Computed values

| Compound | Space group | Case | Theory | Remark | Result |
|---|---|---|---|---|---|
| SiH2Cl2* → SiH2Cl* + Cl* step on Si-terminated TaSi2(10-12) at a N(CH3)2 precoverage of 3.9 nm⁻² | - | 1.53 nm² surface supercell | RPBE//rev-vdW-DF2 | the layer rearranges into a higher form than its reference, and a lower one may exist; it binds differently on the clean surface; further bonds break past the saddle | transition-state energy relative to that on the clean surface, both referenced to the gas phase 1.64 eV |
| amorphous Ga-Zn oxide (Ga:Zn = 1:1) | - | O atom (neighbours Ga at 1.80 Å (which has 4 O), Zn at 1.94 Å (5 O), Zn at 1.96 Å (4 O)), defect-free, quenched sample 2, 1 eV broadening, energy scale calibrated to ZnO's measured peak | LAK with a full core hole on r2SCAN geometries | such values missed their lab check; a learned potential made the glass | photon energy at which the O K-edge absorption cross section first reaches 0.25 Mb 532.02 eV; center of gravity of the O K-edge absorption from 528 to 548 eV 538.70 eV; oxygen K-edge absorption peak energy (1st of 3 peaks) 534.0 eV; energy of the 2nd of 3 peaks in the O K-edge XANES 539.8 eV; hν at O K-edge XAS peak 3 of 3 542.5 eV |
| Ga3AlP4 (gallium aluminum phosphide) | P-43m, #215 | Ta_Ga center, alloy with an ordered atomic arrangement | r2SCAN with HSE06 band edges | a charge may not be stable | lowest stable charge state q -1 e |
| HfZrO4 (hafnium zirconium oxide) | Pc, #7 | La_Zr–Al_Hf pair, polar orthorhombic phase, Hf and Zr in alternate (001) planes, charge -1, spin 1/2, about C1 symmetry, nucleus: Hf with 7 O at 2.02 to 2.35 Å, 3.65 Å from the atom with the most spin | r2SCAN on HSE06 geometries | this charge is never the stable one | spin density integrated over the atom's Voronoi cell -0.002 electrons |